Computed values

When a 2D sheet of cadmium dichloride (R-3m) (1 layer thick) is calculated with rev-vdW-DF2, the ionization potential (IP) is 8.13 eV.
When HgTl2SnI4 (C2/m) is calculated with MACE-MPA-0 (machine-learned potential), the average volume per atom is 42.7 Å3/atom.
We ran GGA-PBEsol on a neutral Ge vacancy defect (site 2 of 3) in Ba2MgAl3Ge4 (P-4m2) (periodic cell with 30 atoms) and found that its N(E) within ~0.4 eV of E_F is 0.310 states/eV per atom.
When Ti6Co5Ni3Zn2 (Pm) is calculated with MACE-MPA-0 (machine-learned potential), the compression modulus is 163 GPa.
When a neutral Bi vacancy in MgBi2Te4 (R-3m) (28-atom cell) is calculated with r²SCAN+D3(BJ)-ATM (remark: doubtful: the moment doesn't fit the electron count, so bands are partly filled on this k-mesh), the total magnetization of the cell is 2.379 Bohr magnetons and the largest atomic spin magnetic moment is 0.412 Bohr magnetons.
When a Cd atom occupying a Sb lattice site in CaFe4Sb12 skutterudite (1 in every 24 substituted) is calculated with GGA-PBEsol, the N(E) within ~0.4 eV of E_F is 0.750 states/eV per atom, the spin polarization P close to the Fermi level is -17.38 %, the total magnetization of the cell is 2.204 Bohr magnetons and the largest atomic spin magnetic moment is 0.869 Bohr magnetons.
When a neutral K vacancy in K2NaCrF6 (Fm-3m) (30-atom cell) is calculated with r²SCAN, the total magnetization of the cell is 8 Bohr magnetons and the largest atomic spin magnetic moment is 2.437 Bohr magnetons.
When a (1 0 0)-oriented surface of Fe13Si2 (C2/m) (thickness t = 11.3 Å) is calculated with HSE (remark: doubtful: it includes the strain energy of another functional's geometry), the surface formation energy is 2.05 J m-2.
When Sc6As2SeS3 (C2) is calculated with r²SCAN, the N(E) within ~0.4 eV of E_F is 0.443 states/eV per atom, the isotropic shear modulus μ (Hill approximation) is 59.90 GPa, the modulus of elasticity (Hill average) is 148.7 GPa, the alloy formation enthalpy from the Immm parent compounds Sc3AsSe2 and Sc3AsS2 is 1.946 meV atom⁻¹, the ν (Hill average) is 0.241 and the polycrystalline P-wave velocity is 6.385 km s⁻¹.
When the (101) surface of WIr5Al4 (P4/mmm) (11.4 Å film) is calculated with SG4, the N(E) within ~0.2 eV of E_F is 0.389 states/eV per atom.
When a Cl atom occupying a B lattice site in tetragonal dichromium boride (doped with 12.5% chlorine) is calculated with PBEsol+DMFT, the maximum PM-phase persistent d-shell moment is 0.287 Bohr magnetons and the max. instantaneous d moment is 1.984 Bohr magnetons.
When a (1 0 0)-oriented surface of YSc2N3 (Cmcm) (thickness t = 17.1 Å) is calculated with TASK, the computed electronic band gap is 1.62 eV.
When Ca2Pd5PtAl4 (Cmmm) is calculated with HSEsol, the computed electronic band gap is 0.00 eV.
When the (101) surface of Nb2Pt (I4/mcm) (8.0 Å film) is calculated with MACE-MPA-0 (machine-learned potential), the surface formation energy is 2.02 J m-2.
When a (1 1 0)-oriented surface of Sr2CaIn2As4 (C2/m) (thickness t = 8.1 Å) is calculated with LDA, the electron affinity χ is 4.43 eV.
When a (1 0 0)-oriented surface of Fe2NiGa (I4/mmm) (thickness t = 6.9 Å) is calculated with HSE, the net magnetic moment μ is 1.64 μB/atom.
We ran r²SCAN on a (110) film of BaCd (about 9 Å thick, with Y for the outermost Ba) and found that its electron work function is 3.40 eV.
When Au2Ga5 (C2/c) is calculated with PBEsol+D3(BJ), the N(E) within ~0.4 eV of E_F is 0.266 states/eV per atom.
We ran r²SCAN on a neutral Al-on-Cu antisite defect in CrCuAl (P4/nmm) (vs. pure elements, 24 atoms/cell) and found that its ΔE_f is 0.33 eV.
We ran r²SCAN on a Pb atom occupying a Nb lattice site in niobium(II) sulfide (P3m1) (1 in every 18 substituted) and found that its unit-cell parameter a is 3.328 Å, its lattice parameter c is 3.364 Å, its average nearest-neighbor distance at the 6-coordinate dopant site is 2.714 Å and its per-atom volume change ΔV/V_0 is 3.274 %.
When a (1 0 0)-oriented surface of ScBiO3 (Pnma) (thickness t = 8.8 Å) is calculated with GGA-PBEsol, the electron affinity χ is 3.40 eV.
When NpIrSn (P-62m) is calculated with GGA-PBEsol, the net magnetic moment μ is 1.11 μB/atom.
When a (0 1 0)-oriented surface of Na2HOBr (P21/m) (thickness t = 5.6 Å) is calculated with GGA-PBEsol, the electron affinity χ is 2.03 eV.
When a Te atom occupying a Br lattice site in Tl2O2ClBr (Pmm2) (1 in every 4 substituted) is calculated with HSE06+D3, the unit-cell parameter a is 3.761 Å, the b-axis length is 4.134 Å, the lattice parameter c is 8.677 Å, the average nearest-neighbor distance at the 2-coordinate dopant site is 2.845 Å and the per-atom volume change ΔV/V_0 is 0.912 %.
We ran HSE on a neutral Ta-on-Ir antisite defect in Hf2TaIr (P4/mmm) (periodic cell with 32 atoms) and found that its N(E) within ~0.4 eV of E_F is 0.728 states/eV per atom.
When a Cu atom occupying a Ge lattice site (next to 4 Ge, 1 Nb, 5 Si and 4 Ti) in Ti3NbGe5Si3 (P2) (1 in every 15 substituted) is calculated with optB86b-vdW, the N(E) within ~0.4 eV of E_F is 0.398 states/eV per atom.
We ran HISS+SOC on a (1 1 0)-oriented surface of Ba2CaSeO6 (Fm-3m) (thickness t = 11.5 Å) (remark: doubtful: it includes the strain energy of another functional's geometry) and found that its surface formation energy is 1.33 J m-2.
We ran PET-OMat-S (machine-learned potential) on Pd3Cd (Pm-3m) and found that its average volume per atom is 16.4 Å3/atom.
When a Bi atom occupying a S lattice site in a sheet of tantalum disulphide (1 in every 24 substituted) is calculated with LDA (remark: doubtful), the electron work function is 5.23 eV.
We ran r²SCAN on the (100) surface of AlBiO4 (Cmmm) (9.7 Å film) and found that its surface formation energy is 1.75 J m-2.
When a (1 1 0)-oriented surface of CaLa2Ni2 (Cmmm) (thickness t = 12.1 Å) is calculated with HSE (remark: doubtful: it includes the strain energy of another functional's geometry), the surface formation energy is 0.84 J m-2.
We ran HSE on a (1 1 0)-oriented surface of Cd2OS (Cmc21) (thickness t = 7.0 Å) (remark: doubtful: the cells may differ in a second way, such as a distortion that only some of them made, so their differences needn't come from the stated change) and found that its computed electronic band gap is 2.32 eV.